Calculated properties

| Compound | Symmetry | Case | Functional | Remark | Result |
|---|---|---|---|---|---|
| α-cristobalite SiO2(101) slab bearing 4.9 single silanols (≡Si-OH) per square nanometer of surface | - | band of the bend of OH bonded to Hf (one mode per cell) at the reacting site after the step O-Hf(OMe)3* + H2O → O-Hf(OH)(OMe)2* + MeOH (earlier: Hf(OMe)4 monomer binds at O-H and loses OMe as MeOH), cell covering 1.6 square nanometres | PBEsol | such values missed their lab check in r2SCAN+rVV10; the product may have lower forms; less sure, as it couples to atoms that were held | harmonic wavenumber 741 cm^-1 |
| bare GaN(10-10) | - | band of the antisymmetric Ga-N stretch of N bonded to three Ga and Mo (mixed with the Ga-N stretch of N bonded to three Ga and Mo; the 2nd highest in wavenumber of 3 such; one mode per cell) at the reacting site after the step MoO2Cl2 → MoO2Cl* + Cl*, 1.0 nm² cell | r²SCAN+rVV10 | not checked against measurements; the product may have lower forms | infrared intensity per cell for polarization perpendicular to the surface 22 km/mol |
| gas-phase reaction SiH(CH3)3 + PH3 → CH3SiH(CH3)PH2 + CH4 | - | - | transition-state theory with Eckart tunneling on PW6B95-D3(BJ)//ωB97X-D3(BJ) | the same calculation in ωB97M-V missed its lab check on rates | log10 rate constant (cm3 molecule-1 s-1, 100 °C, high-P limit) -51.0; log10 rate constant (cm3 molecule-1 s-1, 200 °C, high-P limit) -43.1; log10 rate constant (cm3 molecule-1 s-1, 300 °C, high-P limit) -37.9; log10 rate constant (cm3 molecule-1 s-1, 400 °C, high-P limit) -34.2 |
| LiNbO3-type TaLiO3 | - | substitutional vanadium on the tantalum site, growth conditions chosen to minimise the dopant's formation energy, chemical potentials of -6.2 eV (V) and -8.15 eV (Ta) referenced to the elements | r²SCAN with HSE06 band edges | not checked against measurements | energy of formation for net charge -3 with the electron chemical potential at the VBM 12.40 eV; formation energy with the Fermi level at midgap 0.67 eV |
| indium interstitial in amorphous Y2O3 | - | ensemble mean over amorphous models, lowest-energy site in each | HSE06 on r²SCAN geometries | not checked against measurements; a learned potential made the glass | (+3/+1) thermodynamic transition level above the valence band edge 2.89 eV; (+1/0) thermodynamic transition level above the valence band edge 4.37 eV |
| a single Ti adatom on monolayer h-BN under 1.5% of biaxial tension | - | - | PBEsol | the same calculation in r2SCAN+rVV10 missed its lab check on barriers; a closer site of lower spin may have been missed | adatom migration barrier for hopping in the most favorable direction 0.294 eV |
| gas-phase oxygen transfer Rh(acac)(cod) + N2O → RhO(acac)(cod) + N2 | - | acac: acetylacetonate, cod: 1,5-cyclooctadiene | transition-state theory with Eckart tunneling on r²SCAN-D4//ωB97X-D3(BJ) | the same calculation in ωB97M-V missed its lab check on rates; needs a change of spin, so may be far slower; a far lower saddle may exist | triplet-channel log₁₀[k_∞(100 °C)/(cm³ molecule⁻¹ s⁻¹)] -34.5; triplet-channel log₁₀[k_∞(200 °C)/(cm³ molecule⁻¹ s⁻¹)] -29.9; triplet-channel log₁₀[k_∞(300 °C)/(cm³ molecule⁻¹ s⁻¹)] -26.9; triplet-channel log₁₀[k_∞(400 °C)/(cm³ molecule⁻¹ s⁻¹)] -24.7 |
| 4H-SiC | - | carbon on the silicon site neighboring substitutional oxygen on the carbon site, 4H, charge state +1, S = 1/2, hexagonal C and quasi-cubic Si sites, approximately Cs symmetry | DD-PBE0 on HSE06 geometries | - | total net spin on carbon atoms 0.72 electrons; total net spin on oxygen atoms 0.02 electrons; total net spin on silicon atoms 0.26 electrons |
| BAs (F-43m) with a substitutional carbon concentration of 2.3×10²¹ cm⁻³ (6.25% of the boron sublattice) | - | neutral dopants in a periodic supercell, undoped r2SCAN lattice parameters, without SOC | HSE06 on r²SCAN geometries | not checked against measurements | electron Fermi energy (E_F − E_c) with the donors replaced by host atoms and their electrons compensated by jellium 0.459 eV |
| the aqueous equilibrium [Hf(OH)2(H2O)6]²⁺ + C3H6O3 ⇌ [Hf(C3H4O3)(H2O)6]²⁺ + 2 H2O | - | ligand, in any protonation state: L-lactate | ωB97M-V/C-PCM//B3LYP-D4 with no outer waters | not checked against measurements, and ωB97M-V/SMD's mean absolute error on binding constants is 9.3 log units | base-10 logarithm of the equilibrium constant at 25 °C 4.6 |
| monoclinic ZrO2 | P21/c | Mg on Zr's site, net spin 0 μB at charge 0 and 1 μB at charge -1 | DD-r²SCAN | one charge is never the lowest (negative U); one vibration describes it poorly; the carrier changes its orbital on the way; the host also self-traps holes; such barriers missed their lab check, and real ones can be far lower | classical hole capture barrier at charge -1 from the configuration coordinate diagram 0.55 eV |
| bare β-Ga2O3(010) | - | Si atom (in Cl2Si; bonded to 2 Cl, and to 2 O of the surface) of reacted SiCl4 (split into Cl2Si (on O) and 2 × Cl (on Ga)), coverage 0.73 per nm² | r²SCAN+rVV10 | the surface is metastable, as it has a lower form; other products may be lower | shortest Si–Cl bond length 2.03 Å; distance from Si to its farthest bonded Cl neighbor 2.06 Å; shortest adsorbate–surface Si–O distance 1.59 Å; d_max(Si–O_surf) 1.67 Å; perpendicular height above the outermost heavy atom of the adsorbate-free substrate 1.4 Å |
| a single In adatom at a B step (with a triangular microfacet) of Pd(111) | - | - | PBEsol | the same calculation in r2SCAN+rVV10 missed its lab check on barriers; the program warned about an electronic state | upper-terrace surface diffusion activation energy, hop mechanism 0.099 eV; hopping activation energy along the base of the step 0.367 eV; step-down diffusion barrier via the hopping mechanism, relative to the upper-edge site 0.410 eV; ES barrier for descent by hopping, E_saddle(step) − E_saddle(terrace) 0.364 eV; E_ex for descent of the step (from the upper edge) 0.354 eV; ES barrier for descent by exchange, E_saddle(step) − E_saddle(terrace) 0.307 eV |
| RhSi | No. 62 | vacancy-assisted yttrium migration, substitutional on the Rh site, paired with a Rh vacancy, b < a < c setting | PBEsol on r²SCAN geometries | the same calculation in r2SCAN missed its lab check; may not be converged with the cell's size; an upper bound | activation energy of diffusion at a fixed vacancy concentration 1.06 eV |
| non-crystalline AlN | - | reaction Al-N + CH3OH → Al-OCH3 + H-N of one molecule with one Al-N bond, at one 1.9 Å bond picked for a low transition state, with the attacked Al bonded to 4 N, and the leaving N to 5 Al at angles of 85°, 96°, 104° and 133° to the bond | rev-vdW-DF2 on r²SCAN+rVV10 geometries | not checked against measurements; a learned potential made the glass; other bonds change too; the search is unsure in glasses with a metal | pre-reaction complex (PRC) formation energy from the free gas molecule and the empty glass host 2.77 eV |
| Mo3Si | No. 223 | substitutional rhodium on the molybdenum site, chemical potentials bounded by the elemental phases or spontaneous vacancy formation, competing compounds not considered | optB86b-vdW on r²SCAN geometries | not checked against measurements | heat of solution of bulk rhodium at the Mo-rich limit 0.68 eV; heat of solution of bulk rhodium at the Si-rich limit 0.28 eV |